Computed values

We ran optPBE-vdW on a neutral C-on-As antisite in Ti4C2AsP [P-6m2] (32-atom cell, from the pure elements) (remark: doubtful: it includes the strain energy of another functional's geometry) and found that its formation energy is 2.38 eV.

We ran MACE-MPA-0 (machine-learned potential) on the Ca-Ti-Ir compound CaTi2Ir2 [No. 139] (remark: without LO-TO splitting) and found that its highest zone-center phonon is 254 cm⁻¹.

We ran DFT (r2SCAN) on substitutional iron on the chromium site (Fe_Cr) in hollandite-type KCr4O8 (12.5% Fe substitution) and found that its density of states within about 0.4 eV of the Fermi level is 0.310 states/eV per atom and its spin polarisation near the Fermi level is 80.86 %.

When the neutral oxygen vacancy (Vac_O) (site 1 of 5) in ZnTe2V2O10 [No. 2] (cell size N_atoms = 30) is calculated with MGGAC, the net spin moment of the cell is 1.983 μB and the largest spin moment on one atom is 0.999 μB.

When neutral iridium on the molybdenum site (Ir_Mo) (next to 3 Ir, 10 Mo and 1 Pt) in Mo-Ir-Pt-Al compound Mo12Ir2PtAl [No. 25] (cell size N_atoms = 32) is calculated with hybrid DFT (HSE06), the density of states within about 0.4 eV of the Fermi level is 0.647 states/eV per atom.

We ran HISS on the (0001) surface plane of Ca-Mg-Y compound Ca3Mg4Y2 [No. 164] (slab thickness = 10.2 Å) (remark: doubtful: it includes the strain energy of another functional's geometry) and found that its surface energy is 0.50 J/m².

When the Y2Se2Te (010) surface [No. 71] (slab thickness = 8.4 Å) is calculated with WC, the ionization energy is 5.32 eV.

When substitutional gallium on the indium site (Ga_In) (site 2 of 2) in potassium indium bromide (KInBr3) [No. 147] (1 of 8 replaced) is calculated with hybrid DFT (HSE06), the theoretical widest gap near the Fermi level is 3.459 eV and the theoretical gap between filled and empty levels is 3.459 eV.

When the Pt-Cu compound Pt3Cu2 [No. 83] is calculated with MACE-MPA-0 (machine-learned potential), the formation energy is -0.11 eV per atom.

We ran SevenNet-0 (machine-learned potential) on Ni substituting for Pt in LaPtPdIn [P-6m2] (1 in 8) and found that its substitution energy is 1.16 eV.

When scandium tantalum niobium oxide (Sc2TaNbO8) [No. 82] is calculated with SevenNet-0 (machine-learned potential) (remark: doubtful: the cell and its end members may not have kept one structure), the energy of mixing from ScNbO4 and ScTaO4 in the I41/a structure is 0.145 meV/atom.

We ran DFT (r2SCAN) on Ni3Sb2As2 [No. 14] and found that its density of states within about 0.4 eV of the Fermi level is 0.480 states/eV per atom.

We ran r2SCAN+SOC on hafnium tantalum niobium germanide (Hf2TaNbGe2) [No. 71] (remark: doubtful: it includes the strain energy of another functional's geometry) and found that its formation energy is -0.66 eV per atom.

When substitutional bismuth on the tellurium site (Bi_Te) in Mg2Cd2Se3Te [No. 160] (1 of 4 replaced) is calculated with DD-RSH-CAM (remark: doubtful: a missing or small moment may come from starting with too little spin, or none), the theoretical widest gap near the Fermi level is 0.346 eV, the net spin moment of the cell is 0.000 μB and the largest spin moment on one atom is 0.000 μB.

We ran DFT-PBEsol on Eu4NiPtCu2Al8 [Cm] and found that its volume is 19.3 Å³ per atom.

When the (11-20) surface of MgCuP [P63mc] (3.9 Å film) is calculated with r2SCAN+rVV10, the electron affinity is 3.76 eV.

We ran DD-RSH-CAM on substitutional fluorine on the oxygen site (F_O) in LaOH [No. 216] (1 of 8 replaced) and found that its theoretical widest gap near the Fermi level is 4.917 eV and its theoretical gap between filled and empty levels is 0.000 eV.

When the neutral platinum vacancy (V_Pt) in hafnium platinum oxide (HfPt2O6) [No. 162] (cell size N_atoms = 27) is calculated with DFT-PBEsol, the theoretical widest gap near the Fermi level is 1.273 eV and the theoretical gap between filled and empty levels is 0.000 eV.

We ran hybrid DFT (HSE06) on ScCuSnS3 [P21/m] and found that its theoretical widest gap near the Fermi level is 1.559 eV and its theoretical gap between filled and empty levels is 1.559 eV.

When a free-standing 2D crystal of hafnium zirconium titanium selenide (Hf2ZrTiSe8) [No. 12] (layer count 3) is calculated with HSE06+D3, the mean distance to the nearest neighbour is 2.608 Å, the height between the outermost atoms is 15.79 Å and the mean spacing of the layers is 6.311 Å.

We ran DFT-PBEsol on KLi2AsBr6 [R-3] and found that its bulk modulus is 14 GPa.

When a neutral Te-on-Se antisite in ZrTaSeTe3 [P3m1] (24-atom cell) is calculated with r2SCAN+D3(BJ), the density of states within about 0.4 eV of the Fermi level is 0.412 states/eV per atom.

When lithium calcium iodide (Li2CaI4) [No. 12] is calculated with hybrid DFT (HSE06), the lattice constant a is 14.97 Å, the lattice constant b is 4.622 Å, the lattice constant c is 7.775 Å, the density is 3.558 g/cm³, the mean distance to the nearest neighbour is 2.803 Å and the β of the conventional cell is 103.1 °.

We ran DFT-PBEsol on CsLiTeCl6 [No. 149] and found that its electron effective mass is 1.65 electron masses.